| formula | space group | case | theory | remark | result | experimental value |
|---|---|---|---|---|---|---|
| trigonal Cu1 I1 O6 Sr1 | P312 | +0.75% axial strain in the [1-100] direction | HSE | - | atomic volume 13.6 Å3/atom | - |
| tetragonal Cr1 N1 Ta1 | P4/nmm | keeping the ZrCrN lattice | GGA-PBEsol | - | density of electronic states g(E) within roughly 0.2 eV on either side of the Fermi level 0.460 states/eV per atom | - |
| trigonal Ag1 Se2 Y1 | P3m1 | - | PET-OMAD-S (machine-learned potential) | - | VRH shear modulus G 15.25 GPa; Hill-averaged Young's modulus 42.15 GPa; C11 92.05 GPa; C12 44.38 GPa; C13 46.23 GPa; C33 79.48 GPa | - |
| orthorhombic Ca1 Cd1 Cu4 O6 | Pmm2 | biaxial ε_∥ = -1.5%, (100) plane | GGA-PBEsol | - | atomic volume 11.7 Å3/atom | - |
| cubic Fr2 I6 In1 Sc1 | Fm-3m | - | r²SCAN | - | mass density 4.770 g/cm³; avg. NN distance r_NN 3.234 angstrom; lattice parameter along the a axis 12.39 angstrom; average distance from the Sc site to its 6 nearest neighbors 2.894 angstrom | - |
| MnSnS4 | P2/m | +3% shear strain between [010] and [001] | HSE | - | highest spin moment of any atom 3.524 μ_B | - |
| tetragonal Ga2 Ge1 Se1 | I-42d | - | PBEsol+D3 | - | atomic volume 23.4 Å3/atom | - |
| AlB2 | P6/mmm | -0.5% uniaxial strain along [0001] | DFT-LDA | - | density of electronic states g(E) within roughly 0.2 eV on either side of the Fermi level 0.120 states/eV per atom; energy difference ΔE with respect to the unstrained lattice 0.296 meV per atom; uniaxial normal stress (compression negative) -2.255 GPa | - |
| monoclinic Cd1 Mg1 S1 Se2 Zn1 | Cc | - | PET-MAD-S 1.6+D3(BJ) (machine-learned potential) | - | enthalpy of formation -1.07 eV/atom | - |
| orthorhombic Ge1 In2 Sn1 Sr3 | Imm2 | - | GGA-PBEsol | - | atomic volume 31.4 Å3/atom | - |
| monoclinic Mg2 Sr1 Zn2 | C2/m | - | MACE-MPA-0 (machine-learned potential) | without LO-TO splitting | maximum zone-center phonon frequency (no LO-TO splitting) 214 cm⁻¹ | - |
| hexagonal ordered MgSe0.75S0.25 | P63mc | - | PET-OMat-S (machine-learned potential) | - | mixing enthalpy with respect to P63mc MgSe and P63mc MgS 3.316 meV per atom | - |
| Ca3Mg3Ag5Au | Cm | - | r²SCAN | - | average distance between Au and its 10 nearest neighbours 2.994 angstrom; average distance between Ag and its 10 nearest neighbours 3.029 angstrom | - |
| PbZnBr2I2 | C2/m | - | MACE-MPA-0+D3(BJ) (machine-learned potential) | - | VRH shear modulus G 8.41 GPa; Hill-averaged Young's modulus 21.67 GPa; ν (Hill average) 0.288 | - |
| trigonal Cu1 Lu1 S1 Se1 | P3m1 | - | MS1 | - | theoretical E_g 1.44 eV | - |
| MnCdCl2 | C2/m | - | PBEsol+SOC | - | net magnetization 0.00 Bohr magnetons per atom | - |
| orthorhombic Ag1 Sc1 Sn1 Zn1 | Pmmm | - | LAK | - | enthalpy of formation -0.22 eV/atom | - |
| hexagonal Co1 La1 Zn1 | P-6m2 | keeping the LaIrZn lattice | HSE | doubtful: the cells may be in different spin or electronic states, so their differences needn't come from the stated change; without LO-TO splitting | maximum zone-center phonon frequency (no LO-TO splitting) 208 cm⁻¹ | - |
| monoclinic In1 O4 Os1 | P21/c | - | HSE | - | highest spin moment of any atom 0.565 μ_B | - |
| Li2PdF3Cl | Amm2 | - | r2SCAN+D3(BJ)-ATM | - | atomic volume 13.8 Å3/atom | - |
| tetragonal Al2 Sc3 Zn1 | P4/mmm | - | DFT-LDA | - | C33 102.3 GPa; C44 94.17 GPa; ν (Hill average) 0.269; longitudinal acoustic velocity (polycrystalline average) 6.199 km/s; transverse sound velocity v_t of the polycrystalline aggregate 3.483 km/s; Debye temperature from elastic constants 441.6 K | - |
| chalcopyrite CdSiP2 | - | biaxial ε_∥ = +1%, (100) plane | r²SCAN | - | theoretical E_g 1.68 eV | unstrained CdSiP2 (chalcopyrite, I-42d): band gap = 2.1 eV (300 K) |
| tetragonal Mg3 Pd4 Y1 | P4/mmm | - | HSE | - | density of electronic states g(E) within roughly 0.2 eV on either side of the Fermi level 0.291 states/eV per atom | - |
| tetragonal ordered RuAl0.5Ga0.5 | P4/mmm | - | GGA-PBEsol | - | atomic volume 13.3 Å3/atom | - |